At the r2SCAN level, C on Si's site next to interstitial N in diamond cubic Si [Fd-3m] (charge 0, C1 symmetry, local vibrational mode: the 2nd highest of 5) shows a proportion of the vibrational mode's kinetic energy localised on the nitrogen of the defect of 0.74, a fractional contribution to the mode kinetic energy from a Si neighbour 1.79 Å away from the N of the defect of 0.11, a fractional contribution to the mode kinetic energy from a Si neighbour 1.73 Å away from the N of the defect of 0.07, a fractional contribution to the mode kinetic energy from a Si neighbour 1.78 Å away from the N of the defect of 0.06, a proportion of the vibrational mode's kinetic energy localised on the carbon of the defect of 0.02 and an angle of the mode eigenvector to a ⟨111⟩ axis at the defect's nitrogen atom of 4 degrees.
According to r2SCAN, hydrogen in an interstitial position in zincblende SiC (3C polytype, charge -1, Td symmetry, local vibrational mode: the only one, 3-fold degenerate) has a proportion of the vibrational mode's kinetic energy localised on the hydrogen of the defect of 0.94.
At the r2SCAN level, B on Si's site next to a vacancy of O in alpha-quartz SiO2 [P3221] (charge +1, C1 symmetry, local vibrational mode: the 2nd highest of 4) shows a proportion of the vibrational mode's kinetic energy localised on the boron of the defect of 0.54, a fraction of the mode's kinetic energy on an O atom 1.37 Å from the defect's B (larger fraction of 2 such atoms) of 0.18, a fractional contribution to the mode's kinetic energy from the smaller contributor of 2 oxygen atoms 1.37 Å from the defect's boron of 0.12 and an angle of the mode eigenvector to the crystallographic c axis at the defect's boron atom of 52 degrees.
According to r2SCAN, Sn on Hf's site next to interstitial N in monoclinic HfO2 [P21/c] (charge 0, at a 3-fold site of O, C1 symmetry, local vibrational mode: the only one, mainly a stretch of O-N) has a proportion of the vibrational mode's kinetic energy localised on the nitrogen of the defect of 0.50 and a fraction of the mode's kinetic energy on one O atom 1.33 Å from the defect N atom of 0.50.